First-principles data

Formula; Symmetry; System; Method; Remark; Result
SnGe2Si9; Cm, #8; substitutional Pb impurity at the Sn site (Pb_Sn), 1 out of 4; DSH; -; "calculated largest gap near E_F 0.833 eV; calculated E_LUMO − E_HOMO 0.833 eV"
Ga2RhMg3(001) slab; Immm, #71; 7.7-Å-thick slab; r²SCAN; -; surface energy γ 0.78 J/m^2
ordered Hf0.25Zr0.5Ti0.25N(110) slab; P4mm, #99; 4.5-Å-thick slab; HSE; -; calculated electronic band gap 0.00 eV
OsClBr3; Cc; Nb substituting for Os, 1 in 6; r²SCAN; -; "total spin magnetic moment of the cell 9 μ_B; maximum local spin moment 1.213 μ_B"
Sr3RuSb2O6; P-3m1; -; r²SCAN; -; calculated electronic band gap 0.00 eV
CdZn3S2Te2; P3m1; (11-20) surface, 6.2 Å film; r²SCAN; -; surface energy γ 0.33 J/m^2
CoV10(100) slab; C2/m, #12; 10.4-Å-thick slab; HSE; -; density of electronic states g(E) within roughly 0.2 eV on either side of the Fermi level 0.732 states/eV per atom
Sn4TiS8Se2; C2/m, #12; 2D sheet, 2L; r2SCAN+D3(BJ); -; cleavage energy E_cl 0.31 J/m^2
FeNi3(110) slab; P4/mmm, #123; 3.5-Å-thick slab; GGA-PBEsol; -; "avg. NN distance r_NN 2.370 Å; z_max − z_min of the slab's atomic positions 1.778 Å; shortest nearest-neighbor distance 2.347 Å"
Sr4As2Te; I41/amd; Sn substituting for As, 1 in 8; r2SCAN+D3(BJ)+SOC; doubtful; substitution energy 2.67 eV
Cu2SnBr6; -; neutral Br vacancy in a sheet, 36-atom cell; r²SCAN; -; ionization energy 5.84 eV
In2Y3La; -; (110)-oriented film, ~9 Å thick ({10-10} of the parent hexagonal lattice), outermost In replaced by Pb; HSE; -; calculated electronic band gap 0.00 eV
NbTa10; -; (001)-oriented film, slab thickness ca. 7 Å, Miller indices {510} referred to the underlying cubic lattice; LDA; -; density of electronic states g(E) within roughly 0.2 eV on either side of the Fermi level 1.016 states/eV per atom
AgAu3; Cmmm, #65; -; GGA-PBEsol; -; atomic volume 16.9 Å^3/atom
ZnCd2SeTe2(100) slab; Cmc2_1, #36; 6.6-Å-thick slab; rMS-RPBEl; doubtful: it includes the strain energy of another functional's geometry; surface energy γ 0.16 J/m^2
VWTaC3; P3m1; (11-20) surface, 7.6 Å film; PET-OMAD-S (machine-learned potential); -; surface energy γ 2.98 J/m^2
Rh2BaSb(11-20) slab; R-3m, #166; 6.7-Å-thick slab; r2SCAN+rVV10+SOC; -; density of electronic states g(E) within roughly 0.2 eV on either side of the Fermi level 0.488 states/eV per atom
ZrZn2Al5; P-1; -; HSE; -; density of electronic states g(E) within roughly 0.4 eV on either side of the Fermi level 0.242 states/eV per atom
BiSc2SbS4; C2, #5; -; GGA-PBEsol; -; ΔE_f -1.25 eV/atom
Zr2MnPt9; P4/mmm; neutral Zr-on-Pt antisite (site 1 of 4), 24-atom cell; GGA-PBEsol; -; "density of electronic states g(E) within roughly 0.4 eV on either side of the Fermi level 0.406 states/eV per atom; degree of spin polarisation around E_F -1.88 %; total spin magnetic moment of the cell 8.442 μ_B; maximum local spin moment 3.714 μ_B"
LiPoSeS; F222, #22; -; r²SCAN; -; atomic volume 23.6 Å^3/atom
ordered Hf0.5Zr0.5SiSe4; I-4, #82; -; GGA-PBEsol; -; ΔE_f -0.70 eV/atom
Ca2Al2O5; Ima2; Se substituting for O (site 3 of 3), 1 in 20; HSE; -; "calculated largest gap near E_F 4.995 eV; calculated E_LUMO − E_HOMO 4.995 eV"
MgTe; F-43m; As substituting for Te, 1 in 16; PET-OMat-S (machine-learned potential); -; substitution energy 1.30 eV